Simulation summary

formula; space group; case; theory; remark; result
orthorhombic Fe₃B; Pnma; +2% biaxial strain in (010), no Poisson relaxation; PBEsol; -; "mean nearest-neighbour distance 2.069 Å; minimum first-shell coordination distance d_min of Fe 2.054 Å; longest Fe–neighbour distance in the first coordination sphere 2.122 Å"
B2 PdAl; -; under uniaxial strain of +0.5% in the [111] direction; EAM (force field); -; atomic volume 16 Å^3/atom
VFeCoNi; Pmmm; on the lattice of VFeCoAg; PBEsol+SOC; doubtful; magnetic moment 0.5 μB per atom
Hf3Co4Al; R-3m; -; PBEsol; -; lowest optical phonon frequency at Γ (imaginary shown as negative) 95.33 1/cm
cubic TiScO₃; Pm3̄m; -; r2SCAN; -; "crystallographic density D_x 4.206 g/cm^3; mean nearest-neighbour distance 2.066 Å; lattice parameter a 3.817 Å; average nearest-neighbor distance at the 12-coordinate Sc site 2.699 Å"
tetragonal Co₄Ni₄N; I4/mmm; under uniaxial strain of +3.6% in the [001] direction; PBEsol; -; magnetic moment 0.8 μB per atom
TlGaF6; R-3; on the lattice of InGaF6; r2SCAN; -; average nearest-neighbor distance at the 6-coordinate Tl site 2.171 Å
La5Ag4Cd; P4/mmm; +1% biaxial strain in the (001) plane; v2-sregTM; -; electronic DOS in a window of about ±0.2 eV centered on the Fermi energy 1.208 states/eV per atom
monoclinic YS₂; C2/m; in the LuS₂ lattice; HSE06; -; theoretical band gap 2.8 eV
orthorhombic PdPbS; Pca2₁; -; HSE06; -; theoretical band gap 0.0 eV
tetragonal Mn₂Zr₂CGe₂; I4/mmm; -; r2SCAN; doubtful; E_form -0.6 eV per atom
NiPtCu3; Imm2; -; EAM (force field); -; B_0 157 GPa
trigonal NbMo₃CN₃; P3m1; -; SevenNet-0 (machine-learned potential); -; B_0 319 GPa
orthorhombic CBr₂O₄; Pna2₁; -; PBEsol; -; theoretical minimum direct band gap 2.035 eV
hexagonal YPd₂Al; P6₃/mmc; -; MS-PBEl; -; E_form -1.0 eV per atom
trigonal CuTiF₆; P3̄1c; -; r2SCAN; -; "crystallographic density D_x 3.924 g/cm^3; mean nearest-neighbour distance 1.892 Å; lattice parameter a 4.906 Å; lattice parameter c 9.153 Å; average nearest-neighbor distance at the 6-coordinate Ti site 1.877 Å"
RhCoInAl; F-43m; -; r2SCAN; doubtful: the cells may be in different spin or electronic states, so their differences needn't come from the stated change; C44 80.55 GPa
rhombohedral ordered Hg₀.₅Zn₀.₅S₀.₇₅Se₀.₂₅; R3m; -; PET-MAD-S 1.6+D3(BJ) (machine-learned potential); -; "C44 16.98 GPa; Voigt-Reuss-Hill Poisson ratio ν_VRH 0.359; longitudinal acoustic velocity (polycrystalline average) 3.735 km/s; transverse wave speed c_T in a polycrystalline solid 1.749 km/s; Debye temperature (elastic) 205.7 K"
Ta2N; P-31m; -; PBEsol; -; electronic DOS in a window of about ±0.2 eV centered on the Fermi energy 0.349 states/eV per atom
orthorhombic Cu₂CoI₄; Fmm2; -; mBJ; -; magnetic moment 0.0 μB per atom
hexagonal Sc₃Pd₂Sn₄; P6̄; -; PET-OMAD-S (machine-learned potential); -; "Voigt–Reuss–Hill shear modulus 30.25 GPa; aggregate Young's modulus Y (VRH) 81.69 GPa; C11 134.6 GPa; C12 80.00 GPa; C13 69.01 GPa; C33 117.2 GPa"
MgV2O2F8; C2/m; -1% biaxial strain in the (001) plane; LDA; -; theoretical band gap 3.4 eV
orthorhombic CuHg₂GaS₄; Ama2; -; SevenNet-l3i5 (machine-learned potential); -; "transverse wave speed c_T in a polycrystalline solid 1.809 km/s; Debye temperature (elastic) 213.8 K"
Pd2Cd; P63/mmc; -; PBEsol; -; "C33 311.0 GPa; C44 8.81 GPa; Voigt-Reuss-Hill Poisson ratio ν_VRH 0.406"
tetragonal Gd₄BiSbO₄; P4/mmm; -; HISS; -; "electronic DOS in a window of about ±0.2 eV centered on the Fermi energy 0.115 states/eV per atom; spin polarization near the Fermi level -0.99 %; maximum spin magnetic moment on a single atom 6.931 μB"
tetragonal SrCuSe₂; P4/mmm; -; PBEsol; -; atomic volume 24 Å^3/atom
tetragonal TiGeSe; P4/nmm; -; r2SCAN; -; E_form -0.9 eV per atom
4H-ZnS; -; -3% [11̄00] uniaxial strain, lateral dimensions fixed; PBEsol; -; "strain-induced change in total energy 8.293 meV atom⁻¹; uniaxial tensile stress (negative in compression) -4.003 GPa"
Y3Au2Mg3; P-62m; -; PET-OMat-S (machine-learned potential); without LO-TO splitting; ω_max(Γ) 224 1/cm
tetragonal MnFe₅Ga₄; P4/mmm; strained +1.12% in shear between [100] and [001]; LDA; -; theoretical band gap 0.0 eV
Pd2AuAgSn4; P-3m1; on the lattice of Pd2AuCuSn4; r2SCAN; -; B_0 126 GPa
rhombohedral CrRh; R3̄m; -; RPA@PBEsol; "not the ground state; doubtful: it includes the strain energy of another functional's geometry"; E_form 0.0 eV per atom